PdBrCl (P3m1) by rev-vdW-DF2 -> ΔHf -0.45 eV atom⁻¹
KAg2VO4 (I-42m) by a learned potential, which relaxed it where DFT didn't -> MLIP-relaxed volume 15.11 A^3/atom, MLIP formation energy of the MLIP-relaxed structure -1.555 eV atom⁻¹, energy above the convex hull after relaxation with a machine-learned potential alone 4 meV atom⁻¹